| Formula | Case | Method | Remark | Result |
|---|---|---|---|---|
| rutile TiO2 with 2 Sc for Ti and 1 O vacancy in 12 formula units | lowest arrangement found, stress-free, space group Pm | r2SCAN+rVV10 | not checked against measurements; the rutile cell can't hold a distortion that may lower it | average bond length d_av of Sc 2.094 Å; shortest Sc bond length 2.061 Å; effective coordination number of Sc 6; maximum Sc displacement from the ideal position 0.11 Å; average bond length d_av of Ti 1.927 Å; shortest Ti bond length 1.754 Å |
| gas-phase reaction CH3CH(CH3)CH3 → CH3CHCH3 + CH3 | - | PBE0-D3(BJ) | - | enthalpy of reaction at 298 K 353.7 kJ mol⁻¹; reaction entropy change, ΔS_r, at 298 K and 1 bar 189 J/(mol K) |
| surface decomposition of TiI3* to TiI2* + I* on the Si termination of TiSi2(111) in the C54 phase | - | harmonic transition-state theory on RPBE//rev-vdW-DF2 | - | log10 of the forward rate constant in s⁻¹ at 200 °C 10.2; log10 of the forward rate constant in s⁻¹ at 300 °C 10.5; log10 of the forward rate constant in s⁻¹ at 400 °C 10.8; log10 of the backward rate constant in site⁻¹ s⁻¹ at 300 °C and unit coverages 9.3 |
| amorphous Ga-Zn oxide (Ga:Zn = 5:1) | O atom (neighbours Ga at 1.83 Å (which has 4 O), Ga at 1.84 Å (5 O), Zn at 1.96 Å (4 O); 2.4 Å from the defect) at interstitial H (charge 0; as H on metal; nearest metals Zn at 1.9 Å, Ga at 2.2 Å, Ga at 2.8 Å, Ga at 2.9 Å and Ga at 3.0 Å) | LAK on r2SCAN geometries | a learned potential made the glass; this form is never the stable one in HSE06 | s-projected atomic spin population (PAW sphere) 0.002 electrons; n_p↑ − n_p↓ within the atomic PAW sphere 0.067 electrons |
| fluorinated β-Ga2O3 (010) surface with an F coverage of 11.6 nm⁻² | ligand transfer F* + SiCl4 → Cl* + SiFCl3, which hands Cl to a top Ga atom (originally bonded to 3 F and 2 O), 1.37 nm² cell | r2SCAN+rVV10 | not checked against measurements; the ligand ends on another atom; the surface is metastable, as it has a lower form | ΔE_rxn (separated reactants → separated products) -0.87 eV |
| extra Tl atom in OSG (SiCOH) in which one quarter of the bridges are CH2 | charge +1, mean over cells | r2SCAN meta-GGA | the glass is a bond-switching model | Bader charge of Tl in the initial state of the migration 0.87 e; M_tot at the migration IS 0 μ_B; d_NN(Tl) in the initial state of migration 2.69 Å; elastic strain energy of the glass network at the start of migration 0.27 eV |
| solid Ga(C8H20N3)H2 (C8H20N3 has SMILES CN(C)CC[N-]CCN(C)C) | molecular crystal, space group Pbcn, 4 formula units per primitive cell | rev-vdW-DF2 | this method missed its lab check on differences between like compounds; this functional's sublimation energies depend on the pseudopotentials | static energy of sublimation ΔE_sub, phonons and molecular vibrations excluded 88.8 kJ mol⁻¹; Δ_subH at 298 K (approximated by static Δ_subE − 2RT) 83.9 kJ mol⁻¹; negative of the intermolecular lattice energy 89.9 kJ mol⁻¹; energy change on relaxing an isolated molecule from its crystal geometry -1.1 kJ mol⁻¹ |
| 4H polytype of SiC (P6₃mc) with boron substituted for 2.08% of its silicon atoms (1.0×10²¹ dopants per cm³) | periodic array of neutral dopants, site beside 4 C (hexagonal), at the undoped r2SCAN lattice, site symmetry 3m, no spin-orbit coupling | r2SCAN meta-GGA | not checked against measurements; another form is close in energy, and other methods may prefer it | energy shift of the top of the valence band on doping, with the cores of the host atoms lined up 0.113 eV; spectral weight retained by the valence band edge 96 %; B character at the top of the valence band 1.1 %; E_C(doped) − E_C(undoped) with the host cores aligned 0.087 eV; unfolded weight at the conduction band edge E_c 99 %; fraction of the conduction band edge state on boron 0.1 % |
| freestanding (-111)-oriented monoclinic HfO2 (P21/c) thin film with a thickness of 5 cation layers | with 1 HCl taken up on each face per 44 Å² cell | r2SCAN+rVV10 | not checked against measurements | effective coordination number (ECoN) of cation layer 1, counted from the surface (average of the two surfaces) 6.3; effective coordination number (ECoN) of cation layer 2, counted from the surface (average of the two surfaces) 6.8; effective coordination number (ECoN) of cation layer 3, counted from the surface (average of the two surfaces) 6.8 |
| amorphous SiO2 with 4.1 OH per nm² | reaction O-H* + Hf(MeCp)2Me(OMe) → O-Hf(MeCp)2(OMe)* + CH4 (Hf(MeCp)2Me(OMe) = methoxo(methyl)bis(methylcyclopentadienyl)hafnium) at a full inhibitor layer of (dimethylamino)trimethylsilane (bound by SiMe3(NMe2) + H* → SiC3H9* + C2H7N; 2.8 per nm²), 1.45 nm² cell, gas at 10 Pa | transition-state theory on HSE06-D3(BJ)//r2SCAN+rVV10 | not checked against measurements; a structure isn't fully relaxed; from a constrained structure, not a true saddle; one patch of a glass that a learned potential made; the slab has a lower form; with estimated vibrations | common logarithm of the forward reaction rate coefficient (per second, from the adsorbed state) at 250 °C -24.0 |
| Al2O3 on the cation-terminated (001) face of In0.5Ga0.5As | Al atom (bonded to 4 O at 1.73 to 1.96 Å; 2.2 Å from the defect's centre; 1.7 Å into the amorphous Al2O3 from the interface) at an O vacancy (charge +2; 3.3 Å into the amorphous Al2O3 from the interface) in a stack | PBEsol ΔSCF on HSE06 geometries | atoms' shifts narrowly missed their lab check; one small model of the interface; the alloy is an ordered stand-in; the frozen core made Al's shifts 12% off in test molecules | E_B − ⟨E_B⟩ for Al 2p (average taken inside the amorphous Al2O3 without the defect) 1.09 eV; initial-state term of the Al 2p XPS chemical shift, measured from the mean peak position within the amorphous Al2O3 layer of the model without the defect 1.43 eV; ΔBE(Al 2p), final-state component, w.r.t. avg. BE inside defect-free a-Al2O3 -0.34 eV |
| oxygen vacancy in amorphous indium–gallium–zinc oxide (In:Ga:Zn atomic ratio 1:1:2) | 162-atom sample no. 8, Fermi level at the conduction band minimum, against ½O2 | HSE06 hybrid DFT | a learned potential made the glass; not checked against measurements | formation energy E^f[X^q] of the lowest-energy site, q = +2 2.46 eV; formation energy E^f[X^q] of the lowest-energy site, q = 0 2.47 eV |
| Mo on Cu(111)-supported pseudomorphic bilayer Co (one adatom) | - | DFT (PBEsol) | the added element's arrangement is assumed | distance to the closest Co atom at the energetically most favorable site 2.18 Å; z_ad − z_top(clean) at the lowest-energy site 1.51 Å; net atomic charge from Bader analysis at the most stable site 0.42 e; adatom local spin magnetic moment, magnitude, by Hirshfeld analysis at the energetically most favorable site 0.75 μ_B; hcp-hollow energy minus fcc-hollow energy -0.413 eV |
| reactant complex of the gas-phase oxidative addition Ir(C2H4)Cp + HI → IrH(C2H4)CpI | singlet | PW6B95-D3(BJ)//ωB97X-D3(BJ) | not checked against measurements | enthalpy at 298 K with respect to the infinitely separated reactants -75.9 kJ mol⁻¹ |
| amorphous In-Ga-Zn oxide (In:Ga:Zn = 3:1:1) | O atom (bonded to 1 In, 1 Ga and 1 Zn; 2.22 Å from the defect) at interstitial H (charge +1; as a hydroxyl; nearest metals Zn at 2.5 Å, In at 2.7 Å, Zn at 2.7 Å, In at 2.8 Å and Zn at 2.8 Å) | HSE06 on r2SCAN geometries | such values missed their lab check; a learned potential made the glass | ¹⁷O C_Q 4.90 MHz |
| atomic N adsorbed on bare monoclinic ZrO2(-111) | coverage 0.75 per nm² | RPBE-D3//r2SCAN+rVV10 | not checked against measurements; a bond of the surface opens | adsorption energy E_ads (negative = exothermic) -2.25 eV; E_ads (vs. ½ N2) 2.80 eV |